{"formula": "Pt3SiGe", "sg": "Cmcm, orthorhombic", "xc": "MACE-MPA-0 (machine-learned potential)", "ΔH_f [eV/atom]": -0.57}